{"compound": "Si: silicon with 2 O and 2 P added, and 2 Si removed, in charge state +1, structure bd8a4e", "method": "PBEsol", "ΔE vs. initial structure [eV]": 0.51}